Simulation summary

Fe₄CoPd₂Ni (I4/mmm, #139), (001) biaxial strain, ε_∥ = +2.4%, ε_⊥ = 0 by DFT (LDA) -> N(E) within ~0.2 eV of E_F 0.837 states/eV per atom, spin polarisation in the vicinity of the Fermi level -53.94 %, largest atomic spin magnetic moment 2.732 μ_B, magnetocrystalline anisotropy energy (positive for an easy axis) 0.001 meV atom⁻¹, MAE per unit volume (positive for easy-axis anisotropy) 0.008 MJ/m³, μ_orb of the most magnetic element 0.068 μ_B
SbGa3N4 (Cm) by DFT (r2SCAN) -> calculated minimum direct band gap 1.921 eV